Computed values

| Crystal | System | Theory | Remark | Result |
|---|---|---|---|---|
| bare (0001)-oriented ruthenium surface | C atom (in CH2; bonded to 2 H, and to 3 Ru of the surface) of the adsorbed product of the step Me* → CH2* + H* (earlier: Me is adsorbed alone), adsorbed at a surface density of 0.99 × 10¹⁴ per cm² | r²SCAN on r²SCAN+rVV10 geometries | the product may have lower forms | C Bader charge (ground state) -0.53 e; Bader charge on C in the core-hole state, including the charge of the hole -1.09 e; Bader electron gain ΔN of the adsorbate in response to core ionization (overestimates the transferred charge) 1.00 |
| bare Cu(111) | C atom (bonded to 3 F and C) of intact adsorbed CF3COOH, coverage 1.14 per nm² | r²SCAN on r²SCAN+rVV10 geometries | - | C Bader charge (ground state) 1.94 e |
| bare RuAl(110) | C atom (bonded to 3 H and Ga) of intact adsorbed GaMe3, coverage 1.00 per nm² | r²SCAN on r²SCAN+rVV10 geometries | at best metastable, as a reacted form is lower | C Bader charge (ground state) -0.43 e; Bader charge on C in the core-hole state, including the charge of the hole -1.23 e; Bader electron gain ΔN of the adsorbate in response to core ionization (overestimates the transferred charge) 0.54 |
| bare Ir(111) | C atom (in CO; bonded to O, and to Ir of the surface) of reacted COS (split into CO (on Ir) and S (on Ir)), coverage 0.98 per nm² | r²SCAN on r²SCAN+rVV10 geometries | other products may be lower | C Bader charge (ground state) 1.02 e; Bader charge on C in the core-hole state, including the charge of the hole 0.30 e; Bader electron gain ΔN of the adsorbate in response to core ionization (overestimates the transferred charge) 1.10 |
| α-cristobalite SiO2(101) surface with 4.9 single silanol groups per nm² | C atom (in C3H8Si; bonded to 2 H and Si) of the adsorbed product of the step O-SiMe3* + H → O-SiMe2(CH2)* + H2 (earlier: SiMe3(NMe2) binds at O-H and loses NMe2 as HNMe2), adsorbed at a surface density of 0.61 × 10¹⁴ per cm² | r²SCAN on r²SCAN+rVV10 geometries | the product may have lower forms; less sure, as electrons probably drifted into a level that the hole pulls down | Bader charge on C in the core-hole state, including the charge of the hole -1.27 e; spin moment on the carbon atom in the core-hole final state 0.41 μB; Bader electron gain ΔN of the adsorbate in response to core ionization (overestimates the transferred charge) 0.23 |
| hydroxylated monoclinic HfO2(-111), with 2.3 terminal OH and 2.3 bridging OH per nm² | C atom (bonded to 3 H and Si; one of 3 alike) of intact adsorbed SiMe3Cl, coverage 0.76 per nm² | r²SCAN on r²SCAN+rVV10 geometries | at best metastable, as a reacted form is lower | C Bader charge (ground state) -0.79 e; Bader charge on C in the core-hole state, including the charge of the hole -1.44 e; Bader electron gain ΔN of the adsorbate in response to core ionization (overestimates the transferred charge) 0.08; range (max − min) of C 1s shifts over like atoms in the initial-state approximation 0.13 eV |
| hydroxylated α-Al2O3(0001), with 15.3 bridging OH per nm² | C atom (in C3H8HfN; bonded to 3 H and C) of the adsorbed product of the step O-H* + (O)2Hf(NEtMe)2* → (O)3Hf(NEtMe)* + HNEtMe (earlier: Hf(NEtMe)4 binds at O-H and loses NEtMe as HNEtMe, then the grafted group loses NEtMe as HNEtMe to another O-H), coverage 0.73 per nm² | r²SCAN on r²SCAN+rVV10 geometries | the product may have lower forms | C Bader charge (ground state) 0.00 e; Bader charge on C in the core-hole state, including the charge of the hole -1.12 e; Bader electron gain ΔN of the adsorbate in response to core ionization (overestimates the transferred charge) 0.12 |
| hydroxylated w-ZnO(0001) with a bridging OH coverage of 5.6 nm⁻² | C atom (in C2H5O3Zn; bonded to 2 H, C and Zn) of the adsorbed product of the step O-ZnEt* + O3 → O-Zn(CH2CH2-OOOH)* (earlier: ZnEt2 binds at O-H and loses Et as C2H6), adsorbed at a surface density of 0.92 × 10¹⁴ per cm² | r²SCAN on r²SCAN+rVV10 geometries | the slab has an unscreened polarization field; the product may have lower forms | C Bader charge (ground state) -0.26 e; Bader charge on C in the core-hole state, including the charge of the hole -1.13 e; Bader electron gain ΔN of the adsorbate in response to core ionization (overestimates the transferred charge) 0.22 |